Within r²SCAN, Li_Nb in Heusler AlNbRu₂ (on 1 of 8 sublattice sites) is found to have a substitution energy E_sub of 2.8 eV. Within HSE, Ni₂Pt₃Ru in Amm2, No. 38 is found to have a density of states within about 0.4 eV of the Fermi energy of 0.451 states/eV per atom, a DOS spin polarization near E_F of -21.66 % and a largest on-site spin moment of 1.854 Bohr magnetons. Within DFT-LDA, MgMn₅O₈ in I-4m2, No. 119 (remark: not the ground state; doubtful: the moment doesn't fit the electron count, so bands are partly filled on this k-mesh) is found to have a largest on-site spin moment of 4.402 Bohr magnetons. Within r²SCAN+SOC, Ta_Nb in Hf₃Mo₂N₆Nb in R3, No. 146 (on 1 of 4 sublattice sites) is found to have a substitution energy E_sub of 0.1 eV.